With r²SCAN+rVV10//rev-vdW-DF2, we obtain for the reaction Al(C2H5)3* → Al(C2H5)2* + C2H5* on Al-terminated RuAl(100) precovered with 2.5 (EtCp) per nm² (slab cell with a surface area of 1.61 nm²) (remark: the same calculation in rev-vdW-DF2 missed its lab check on clean surfaces' barriers; the barrier may be far too high, as the path may not begin at the reactant's lowest pose; the layer rearranges into a higher form than its reference, and a lower one may exist; the search may have missed a lower arrangement of the layer; no saddle, and the path may rise further) a barrier along the proposed path, relative to the adsorbed reactant of 1.34 eV. With HSE06 on r²SCAN geometries, we obtain for a Zn atom (bonded to 4 O; 3.88 Å from the defect) at an O vacancy with one H 3.7 Å away (charge -1; as H on metal; the missing O was bonded to 4 Zn; the metals nearest to the vacant site are Zn at 1.3 Å, Zn at 1.7 Å, Zn at 1.7 Å, Zn at 2.8 Å and In at 3.3 Å) in amorphous oxide of In and Zn in the atomic ratio 1:3 (remark: such values missed their lab check; a learned potential made the glass; it may ionize in a larger cell; metals trap two of the electrons, and in HSE06 such forms are almost never as stable as charge +1; includes a lasting rearrangement of the glass) a ⁶⁷Zn quadrupole coupling C_Q (eQV_zz/h) of 19.4 MHz. With RPBE//rev-vdW-DF2, we obtain for Al(CH$_{3}$)$_{2}$Cl$_{2}$* + ZrCl$_{3}$* → Zr(CH$_{3}$)Cl$_{3}$* + Al(CH$_{3}$)Cl$_{2}$* over Al-terminated ZrAl$_{3}$(110) in the D0_23 structure (remark: this method puts whole depositions too far uphill) a Δ$_{r}$E for separately adsorbed species of -0.55 eV. With r²SCAN on r²SCAN+rVV10 geometries, we obtain for a surface O atom (bonded to H and Zn; accepting an H bond from O; 0.7 Å above the adsorbate-free surface's top heavy atom) beside reacted H2O2 (split into HO2 (on Zn) and H (on O)) on hydroxylated wurtzite ZnO(0001) (5.6 bridging OH/nm²) (adsorbed at a surface density of 0.92 × 10¹⁴ per cm²) (remark: the slab has an unscreened polarization field; other products may be lower) a net Bader charge of the oxygen atom in the ground state of -1.26 e and a Bader charge on O in the core-hole state, including the charge of the hole of -0.78 e. With r²SCAN, we obtain for a Pt atom (bonded to 1 F at 2.24 Å and 9 Pt at 2.65 to 3.02 Å; bonded to the added F; 0.3 Å into the electrode from the electrode's outer plane) at interstitial F (1.9 Å into the monoclinic HfO2(010) from the electrode's outer plane) in a stack of m-HfO$_{2}$(010) sandwiched by Pt(111) electrodes (remark: one small model of the interface) a ground-state net Bader charge on the platinum atom of 0.07 e. With ωB97M-V/C-PCM//B3LYP-D4, we obtain for HF-induced splitting of Hf(OH)$_{3}$-OHf(OH)$_{3}$ (HfO$_{2}$ model cluster) at its Hf–O bond under aqueous conditions (6 additional explicit H₂O, etchant at 1 mol L⁻¹, path starting with binding of the new group at the metal center) (remark: this method missed its lab check; the change with temperature is unreliable; the metal has fewer neighbors than in many solids, so may react far more easily than its film; the metal may hold too few waters; ωB97M-V's barriers on metals are below measured ones; forms with a further bridge, which can be much lower, were left out) a common logarithm of the transition-state theory (TST) rate per bond per second in 1 molar etchant at 80 °C of 6.7. With DD-r²SCAN, we obtain for a ruthenium interstitial defect in 4H-SiC (net magnetization 1 μB (q = -1), 0 μB (q = -2)) (remark: the carrier changes its orbital on the way; such barriers missed their lab check, and real ones can be far lower) a ΔE$_{b}$ for electron capture, q = -1 (classical, from potential energy curves along the configuration coordinate) of 0.08 eV, a ΔE$_{b}$ for e⁻ capture (Marcus), initial charge state -1 of 0.04 eV and a nonradiative hole capture barrier in the Marcus approximation, charge state -2 before capture of 1.89 eV. Calculations on lanthanum and hydrogen co-doped monoclinic ZrO$_{2}$ (P21/c) with cation-site and anion-site dopant fractions of 3.12% and 1.56% respectively (σ = 0, single SQS configuration, Zr$_{31}$LaO$_{63}$H) with HSE (remark: not checked against measurements) yield a smallest pseudocubic lattice constant of 5.167 angstrom, a pseudocubic lattice parameter b$_{pc}$, with a$_{pc}$ ≤ b$_{pc}$ ≤ c$_{pc}$ of 5.210 angstrom and a largest of the three pseudocubic cell lengths of 5.334 angstrom. Calculations on outward diffusion of O at the W(100) surface (1.2 O atoms/nm², from its most stable site up to 2.15 Å deep to that on the surface) with BEEF-vdW + harmonic transition-state theory on rescaled rev-vdW-DF2 geometries and vibrations (remark: the same calculation in rev-vdW-DF2 missed its lab check) yield a log₁₀ rate constant (s⁻¹) at 200 °C of 5.8, a log₁₀ rate constant (s⁻¹) at 300 °C of 6.9 and a log₁₀ rate constant (s⁻¹) at 400 °C of 7.7. With r²SCAN+rVV10//rev-vdW-DF2, we obtain for SiH2I2 adsorbed on Si-terminated C54-TiSi2(111) precovered with 4.4 CH3CH(CH3)O per nm² (1.36 nm² cell) (remark: the same calculation in rev-vdW-DF2 missed its lab check on clean surfaces; the surface itself rearranges; the layer rearranges into a lower form than its reference; an adsorbed state may be short-lived; the search may have missed a lower arrangement of the layer) an adsorption energy ΔE$_{ads}$ (exothermic negative) of -0.36 eV. Calculations on the reaction 6 [AlH(CH3)2]2(g) + 1/2 [ScCl3]2(g) → Al3Sc(s) + 6 Al(CH3)3(g) + 3 Al(CH3)2Cl(g) + 6 H2(g) with optB88-vdW//rev-vdW-DF2 (remark: this method missed its lab check, putting depositions too far uphill) yield a ZPE-uncorrected reaction energy (electronic energies only) of 4.42 eV, a ΔG$_{rxn}$ (200 °C, each gas at 1 bar) of -1.73 eV, a ΔG$_{rxn}$ (300 °C, each gas at 1 bar) of -2.90 eV and a ΔG$_{rxn}$ (400 °C, each gas at 1 bar) of -4.08 eV. With r²SCAN+rVV10, we obtain for initially bare tetragonal SrTiO3(001), TiO2-ended, after replacing 5.0 O per nm² by 2 Cl each (1.21 nm² cell) (remark: a rebuilt layer, which a real surface needn't reach; from a provisional projection) an avg. ICOHP (Sr–O back bonds, intact), before modification, surface Sr binding 1 added Cl of -0.58 eV and a mean ICOHP per intact Sr–O back bond in the modified surface, surface Sr carrying 1 added Cl of -0.49 eV. Calculations on an O atom (bonded to 1 Zr at 2.02 Å and 3 Ti at 2.09 to 2.11 Å; 3.0 Å from the defect's centre; 1.1 Å outside the electrode's outer plane that the polarization points towards) at interstitial N (1.4 Å outside the electrode's outer plane that the polarization points towards) in a stack of TiN(111)/Hf$_{0.5}$Zr$_{0.5}$O$_{2}$/TiN(111) heterostructure with an orthorhombic Hf$_{0.5}$Zr$_{0.5}$O$_{2}$ layer with PBEsol ΔSCF on r²SCAN geometries (remark: atoms' shifts narrowly missed their lab check; one small model of the interface; the stack's own moments are left out) yield an O 1s core-level shift relative to the same atom in the defect-free structure of -0.09 eV, an initial-state term of ΔE$_{B}$(O 1s) relative to the same atom in the defect-free model of -0.13 eV and a screening part of the defect-induced O 1s core-level shift (same atom, with vs. without the defect) of 0.04 eV. Calculations on an O atom (bonded to 3 Ga and 1 Zn; to 2 Ga and 1 Zn without the defect; 2.44 Å from the defect) at an O vacancy holding two H (charge 0; as two H on metals; the missing O was bonded to 2 Ga and 1 Zn; nearest metals Ga at 1.8 Å, Ga at 1.9 Å, Zn at 2.4 Å, Zn at 2.6 Å and Ga at 3.4 Å) in amorphous Ga-Zn oxide (Ga:Zn = 1:1) with HSE06 on r²SCAN geometries (remark: such values missed their lab check; a learned potential made the glass; includes a lasting rearrangement of the glass) yield a C_Q (e²qQ/h) of ¹⁷O of 2.82 MHz. With binary-encounter-Bethe (BEB) theory on G0W0 levels//ωB97X-D3(BJ), we obtain for gaseous Si(OH)2(OMe)2 (name: dihydroxydimethoxysilane) (remark: not checked against measurements) an electron-impact TICS at 12 eV of 0.126 Å², an electron-impact TICS at 15 eV of 1.27 Å², an electron-impact TICS at 20 eV of 4.33 Å², an electron-impact TICS at 30 eV of 9.41 Å², an electron-impact TICS at 50 eV of 14.2 Å² and an electron-impact TICS at 70 eV of 15.7 Å². With RPBE ΔSCF on r²SCAN+rVV10 geometries, we obtain for a surface Co atom (bonded to 9 Co, and to Cl and W of the adsorbate; 0.1 Å above the adsorbate-free surface's top heavy atom; one of 2 alike) beside reacted WOCl4 (split into Cl3OW (on Co) and Cl (on Co)) on bare Co(0001) (coverage 1.19 per nm²) (remark: its lab check passed, but had no case like this; its calibration, in a metal, may not carry over; other products may be lower; about the mean of a spin-split line) a Co 2p3/2 binding energy (referenced to the Fermi level, calibrated to one measured line) of 778.05 eV. Calculations on the reaction Ru(cymene)(chd)* → Ru(cymene)* + chd* on Ru(10-15) precovered with 5.9 CO per nm² (1.69 nm² cell, chd: 1,3-cyclohexadiene, cymene: p-cymene) with rev-vdW-DF2 (remark: this method missed its lab check on clean surfaces' barriers; an adsorbate's ring lies on the surface, and has nearly left its metal) yield a reaction barrier measured from the adsorbed reactant of 0.50 eV. Calculations on a palladium atom occupying a tin lattice site in rutile SnO$_{2}$ (net magnetization 1 μB (q = +1), 0 μB (q = 0)) with DD-r²SCAN (remark: the carrier changes its orbital on the way; from an extrapolated curve; such barriers missed their lab check, and real ones can be far lower) yield a classical hole capture barrier at charge 0 from the configuration coordinate diagram of 0.01 eV. With HSE06 ΔSCF on r²SCAN+rVV10 geometries, we obtain for a Si atom (bonded to 3 Cl and Si, and to 2 O of the surface) of intact adsorbed Si2Cl6 on amorphous HfO$_{2}$ bearing 6.7 OH groups per square nanometer (adsorbed at a surface density of 0.84 × 10¹⁴ per cm²) (remark: its lab check passed, but had no case like this; one small patch, and a learned potential made the glass; at best metastable, as a reacted form is lower) a binding energy E$_{b}$ of the silicon 2p3/2 level with respect to the vacuum level of the surface without adsorbates (calibrated to one measured line) of 107.12 eV. Calculations on a hydrogen interstitial defect in HfB$_{2}$ in P6/mmm (H$_{2}$ partial pressure of 1 bar, provided no compound precipitates) with r²SCAN (remark: not checked against measurements) yield a log₁₀ c$_{eq}$ (dissolved H atoms per host atom, T = 100 °C) of -27.8, a log₁₀ c$_{eq}$ (dissolved H atoms per host atom, T = 400 °C) of -17.0 and a log₁₀ c$_{eq}$ (dissolved H atoms per host atom, T = 800 °C) of -12.0. Calculations on the reaction Cu* + Cl* + 2 NMe3(g) → Cu vacancy + CuCl(NMe3)2(g) at a top Cu atom (originally bonded to 3 Cl) on CuCl(110) (1.60 nm² cell) with rev-vdW-DF2//r²SCAN+rVV10 (remark: not checked against measurements; the whole slab distorted, so it may not be the real surface) yield an overall reaction energy, normalized per atom removed of 0.37 eV. With r²SCAN on r²SCAN+rVV10 geometries, we obtain for an N atom (in a molecule with no bond to the surface; bonded to 2 C and Zr; accepting an H bond from N; one of 3 alike) of intact adsorbed ZrCp(NMe2)3 on NH$_{2}$- and NH-covered beta-phase Si$_{3}$N$_{4}$(0001) (6.0 and 6.0 per nm², respectively) (adsorbed at a surface density of 0.67 × 10¹⁴ per cm²) a net Bader charge of the nitrogen atom in the ground state of -1.29 e, a Bader charge on N in the core-hole state, including the charge of the hole of -1.21 e and an extra electrons in the adsorbate's Bader volumes with the core hole relative to the ground state (overestimate of charge transfer) of 0.06. With rev-vdW-DF2, we obtain for the reaction Ni(CH3N(CH3)CH2CHN(CH3)CH3)* → Ni* + CH3N(CH3)CH2CHN(CH3)CH3* on Ni/Si-terminated NiSi(010) (axes b < a < c) (remark: this method puts whole depositions too far uphill) a Δ$_{r}$E for separately adsorbed species of 0.02 eV. Calculations on Ru substituting for Ti at the coincidence interface of C54 TiSi2(001) with Ta-terminated WC-type TaN(0001) (one solute atom per 1.38 nm², matched at 7:19 surface cells, rotated by 4.2°, TaN strained by -1.2% and -1.8%, with a the shortest axis and c the longest) with r²SCAN (remark: this method missed its lab check; an idealized interface, with no sites tried inside the TaN; the host has moments that may be an artifact; the conductor would break within itself first) yield an effect of solute on work of separation, per solute atom, Rice-Wang (positive = cohesion-enhancing, negative = embrittling), TiSi$_{2}$-side fracture surface carrying the solute of -0.26 eV and a ΔW$_{sep}$ (solute on the TiSi$_{2}$ fracture surface) of -0.03 J m⁻². Calculations on a defect pair of a nitrogen atom occupying a phosphorus lattice site and a vacancy on the gallium sublattice in 3C-GaP (charge -1, spin 1, about C3v symmetry, nucleus: Ga with 4 P at 2.34 to 2.37 Å, 2.34 Å from the atom with the most spin, mean of 3 alike) with r²SCAN on HSE06 geometries yield a spin-up minus spin-down electron count in the atom's Voronoi cell of 0.004 electrons. Calculations on solid Ti(C6H10NO2)2(OtBu)2 (C6H10NO2 has SMILES CC([O-])=CC(=O)N(C)C) (molecular crystal, space group C2/c, 2 formula units per primitive cell) with r²SCAN-D4//rev-vdW-DF2 (remark: the same calculation in rev-vdW-DF2 missed its lab check on differences between like compounds) yield a sublimation enthalpy ΔH$_{sub}$ at 298 K of 135.5 kJ/mol. With rev-vdW-DF2//r²SCAN+rVV10, we obtain for the etch step (*Si)3SiBr + HCl(g) → (*Si)2SiBrCl + *SiH (HCl breaking the Si-Si back bond) on Br-terminated Si(111) (one Br per surface Si atom) (A$_{cell}$ = 1.15 nm²) (remark: not checked against measurements) an adsorption energy ΔE$_{ads}$ of the unreacted species (more negative = more strongly bound) of -0.18 eV and a reaction energy from separated reactants to product of 1.87 eV. Calculations on the HF + GeF(OH)(GeH$_{3}$)$_{2}$ reaction yielding GeH$_{4}$ + GeF$_{2}$(OH)(GeH$_{3}$) in water (1 M undissociated species in pure water, implicit solvent only) with ωB97M-V/SMD//B3LYP-D4 (remark: checked against only a few measurements; the continuum hydrates HF too weakly) yield a change in Gibbs energy on reaction at 25 °C of -52.9 kJ/mol and a reaction energy (electronic, no ZPE or thermal corrections) of -40.6 kJ/mol. Calculations on a hafnium atom occupying a tungsten lattice site in WSi$_{2}$ in I4/mmm (chemical potentials bounded by the elemental phases or spontaneous vacancy formation, competing compounds not considered) with RPBE on r²SCAN geometries (remark: not checked against measurements; may not be converged with the cell's size) yield a Hf impurity formation energy in the W-rich limit, referenced to bulk Hf of 0.39 eV and a Hf impurity formation energy in the Si-rich limit, referenced to bulk Hf of -0.52 eV. Calculations on an O atom (bonded to 2 In, 1 Ga and 1 Zn at 1.88 to 2.26 Å) in amorphous In-Ga-Zn oxide (In:Ga:Zn = 2:1:3) (defect-free, quenched sample 5) with HSE06 on r²SCAN geometries (remark: such values missed their lab check; a learned potential made the glass; the sign means little, as η is near 1) yield a C_Q (e²qQ/h) of ¹⁷O of -1.97 MHz. Calculations on the reaction Hf(NH2)CpCl2* + H* → Hf(NH2)CpCl* + HCl* on Hf/N-terminated HfN(100) with r²SCAN+rVV10//rev-vdW-DF2 (remark: the same calculation in rev-vdW-DF2 missed its lab check; freeing the products takes more than this barrier; only an estimate, as no saddle converged; a reactant or product has no intact minimum) yield a reaction barrier referenced to the separately adsorbed reactants of 2.46 eV. With ωB97X-D3(BJ), we obtain for the transition state of the gas-phase ligand metathesis of HfHCl$_{3}$ with SiH$_{4}$ yielding HfH$_{2}$Cl$_{2}$ and SiH$_{3}$Cl (via the spin-singlet route) an interatomic distance R(Si-Cl) of the incipient bond of 2.28 angstrom and a Mayer bond order of the forming Si-Cl bond of 0.72.